Within ωB97M-V//PBE0-D3(BJ), the gas-phase reaction POCl3 + H2O → POCl2(OH) + HCl (remark: not checked against measurements; the barrier from the reactants' complex may be much higher) is found to have a one-step enthalpic barrier at 298 K, measured from the isolated reactants of 151.3 kJ mol⁻¹, a Gibbs free energy of activation at 298 K and 1 bar (one step, relative to separated reactants) of 195 kJ mol⁻¹, a Gibbs free energy of activation at 500 K and 1 bar (one step, relative to separated reactants) of 225 kJ mol⁻¹ and a Gibbs free energy of activation at 700 K and 1 bar (one step, relative to separated reactants) of 254 kJ mol⁻¹.
the gas-phase electron-impact dissociative ionization e + CF3CF=CH2 → H⁺ + CF3CFCH + 2e (parent molecule: 2,3,3,3-tetrafluoropropene) was studied in CCSD(T)//ωB97X-D3(BJ), where its 0 K thermochemical limit for the reaction equals 18.53 eV.
Within LAK on r²SCAN geometries, an In atom (bonded to 6 O; 3.56 Å from the defect) at interstitial H (charge -1; as a hydroxyl; nearest metals In at 2.7 Å, In at 2.8 Å, In at 2.8 Å, In at 2.8 Å and In at 2.9 Å) in amorphous In-Zn oxide (In:Zn = 5:1) (remark: such values missed their lab check, which had only other elements; a learned potential made the glass; metals trap two of the electrons, and in HSE06 such forms are almost never as stable as charge +1; includes a lasting rearrangement of the glass) is found to have a ¹¹⁵In NQCC (C_Q) of 265 MHz.
adsorbed WOCl on W(110) was studied in rev-vdW-DF2 (remark: this method missed its lab check on binding energies), where its free energy of adsorption with harmonic vibrational contributions at 200 °C and 10 Pa equals -5.15 eV, its free energy of adsorption with harmonic vibrational contributions at 300 °C and 10 Pa equals -4.85 eV and its free energy of adsorption with harmonic vibrational contributions at 400 °C and 10 Pa equals -4.55 eV.
Within hybrid DFT (HSE06), the (H_i + H_i) complex in sinoite (N2OSi2) (charge +1, spin 1/2, about C1 symmetry, nucleus: Si with 1 O at 1.62 Å and 3 N at 1.72 to 1.73 Å, 2.72 Å from the atom with the most spin) (remark: this charge is never the stable one; the isotropic part lacks core polarization) is found to have a ²⁹Si principal hyperfine coupling constant (smallest in magnitude) of -0.57 MHz, an intermediate-magnitude principal value of the ²⁹Si hyperfine tensor of -0.63 MHz and a silicon-29 hyperfine interaction along the principal axis of strongest coupling of -2.40 MHz.
Within r²SCAN molecular dynamics, the recoil ejection of F from the surface of α-cristobalite SiO2(101) at a coverage of 4.9 F/nm² (outermost F atom with 1 F-Si bond to the surface, 8.315 eV recoil along the outward surface normal, 1.63 nm² cell, 0 K, single trajectory) is found to have an upward displacement of the F atom at 6.14 fs of 0.53 angstrom, an upward displacement of the F atom at 13.64 fs of 1.06 angstrom, an upward displacement of the F atom at 23.45 fs of 1.58 angstrom, an upward displacement of the F atom at 33.95 fs of 2.01 angstrom, an upward displacement of the F atom at 49.29 fs of 2.51 angstrom and an upward displacement of the F atom at 66.99 fs of 3.00 angstrom.
The reaction Ru(tmm)(CO)3 → Ru(tmm)(CO)2* + CO (Ru(tmm)(CO)3 = tricarbonyl(trimethylenemethane)ruthenium) at a full inhibitor layer of butanal (bound by butanal → C4H8O*; 0.9 per nm²) on amorphous Si3N4, surface groups: 4.3 NH2/nm² + 4.3 NH/nm² (supercell area of 1.16 nm²) was studied in HSE06-D3(BJ)//r²SCAN+rVV10 (remark: not checked against measurements; an unconfirmed saddle; its edge-sharing tetrahedra may be unusually reactive; one patch of a glass that a learned potential made; the slab has a lower form), where its ETS relative to the separated reactants equals 0.91 eV, its activation barrier from the adsorbed state equals 1.73 eV and its ETS(inhibited) − ETS(uninhibited), each at its best site equals 0.07 eV.
the gas-phase dissociation PMe2⁺ → PMe + CH3⁺ was studied in ωB97M-V//ωB97X-D3(BJ) (remark: not checked against measurements), where its E_diss at 0 K equals 4.92 eV.
A Ga atom (neighbours O at 1.82, 1.84, 1.84 and 1.95 Å; nearest metal Ga at 2.89 Å; 3.9 Å from the defect) at an O vacancy (charge +1; the missing O was bonded to 2 Ga and 1 Zn; nearest metals Ga at 1.8 Å, Zn at 2.0 Å, Ga at 2.7 Å, Ga at 3.5 Å and Ga at 3.6 Å) in amorphous Ga-Zn oxide (Ga:Zn = 1:1) was studied in DFT (r2SCAN) (remark: not checked against measurements; a learned potential made the glass; this method's Ga and In couplings were 30 to 70% too small in two measured radicals; the isotropic part lacks core polarization; this form is never the stable one in HSE06), where its A_iso(⁶⁹Ga) equals 19.8 MHz, its ⁶⁹Ga principal HFCC (smallest in magnitude) equals 19.1 MHz, its principal ⁶⁹Ga HFCC (middle in magnitude) equals 20.0 MHz and its ⁶⁹Ga hyperfine principal value (largest in magnitude) equals 20.3 MHz.
rutile-structured TiO2 with 2 yttrium substituted for titanium and 1 missing oxygen atom per 8 formula units (lowest-energy configuration found, (110) film under +2% biaxial strain, space group Imm2, ideal rutile axes with a ≤ b, single domain, 0 K, constant strain) was studied in DFT (LDA) (remark: the same calculation in r2SCAN+rVV10 missed its lab check; for one orientation of the dopants; undoped rutile TiO2 comes out much too soft), where its mean static dielectric constant ε0 equals 48.6, its static relative permittivity along the film normal equals 14.5, its zero-frequency relative permittivity along a equals 47.0, its b-axis static k value equals 47.0 and its c-axis static κ equals 51.8.
single W atom on freestanding 1T-TiS2 monolayer with one S vacancy in the top S layer (in the ground-state configuration) was studied in r²SCAN+rVV10 (remark: the spin state depends on the k-mesh), where its Hirshfeld magnetic moment of W equals 0.53 μB and its spin moment of the whole cell (N↑ − N↓) equals 0 μB.
the surface reaction AlCl4* → AlCl3* + Cl* on the Al-terminated γ-TiAl(110) surface was studied in r²SCAN+rVV10//rev-vdW-DF2 (remark: this method puts whole depositions too far uphill; the slab's lower magnetic state isn't used), where its ΔE of reaction with adsorbates at infinite separation equals -0.25 eV.
ZnEt2 adsorbed on Ir(111), with a quarter layer of O in fcc hollows (2×2) (coverage 0.98 per nm², reacted: split into ZnC2H5 (on Ir) and C2H5 (on Ir), 1 Zn-C bond opened) was studied in rev-vdW-DF2, where its closest bonding distance of adsorbate C to surface Ir equals 2.15 angstrom.
Within HSE06 on r²SCAN geometries, an O atom (bonded to 3 In and 1 Ga; 3.44 Å from the defect) at an O vacancy (charge +2; the missing O was bonded to 3 In; nearest metals In at 2.3 Å, In at 2.4 Å, In at 3.0 Å, Ga at 3.5 Å and In at 3.6 Å) in a-InGaZnO4 (low density, 5.53 g/cc) (remark: such values missed their lab check; a learned potential made the glass; includes a lasting rearrangement of the glass) is found to have a ¹⁷O quadrupolar coupling constant C_Q of -3.05 MHz.
Within DFT (r2SCAN), a Zn atom (bonded to 4 O; 3.66 Å from the defect) at interstitial H (charge +1; as a hydroxyl; nearest metals Zn at 2.4 Å, Zn at 2.5 Å, Zn at 2.7 Å, Ga at 2.9 Å and In at 2.9 Å) in amorphous In-Ga-Zn oxide (In:Ga:Zn = 1:3:6) (remark: not checked against measurements; a learned potential made the glass; without the cell's charged background, about 0.2 eV higher per unit of positive charge; with the core hole its sign may differ) is found to have a Zn 1s binding energy shift in the initial-state approximation, relative to the Zn mean in the pristine film of 0.62 eV and an initial-state contribution to the Zn 1s binding energy shift, referenced to the same atom with no defect present of 0.01 eV.
Within r²SCAN-D4//PBE0-D3(BJ), the gas-phase reaction Sc(Me-amd)Cp2 → ScHCp2 + CH3NC(CH3)NCH2 (Me-amd: N,N'-dimethylacetamidinate) (remark: not checked against measurements) is found to have an enthalpy change for the reaction at 298 K of 334.7 kJ mol⁻¹.